Computed values

Calculations on an O atom (bonded to 1 In and 2 Ga; 3.28 Å from the defect) at interstitial H (charge +1; as a hydroxyl; nearest metals Ga at 2.4 Å, Ga at 2.6 Å, In at 2.7 Å, In at 2.8 Å and Ga at 2.9 Å) in non-crystalline InGaZnO4 formed by cooling at 270 kelvin per picosecond with HSE06 on r2SCAN geometries (remark: such values missed their lab check; a learned potential made the glass) yield a ¹⁷O quadrupole coupling constant (C_Q) of 5.77 MHz.